First-principles data

With DFT (LDA), we obtain for LiBaBi (P63/mmc) a bulk modulus of 33 GPa.
Calculations on hexagonal boron nitride (#187) (under an applied pressure of 1.5 GPa) with rev-vdW-DF2 yield a bulk modulus of 152 GPa. As measured, BN (4-coordinate) at ambient pressure has a bulk modulus of 369 GPa.
Calculations on W2CSi (P-6m2) with PET-OMAD-S (machine-learned potential) yield a bulk modulus of 281 GPa.
Calculations on tetragonal AgTlSe2 (#122) with PET-OMAD-S (machine-learned potential) yield a bulk modulus of 48 GPa.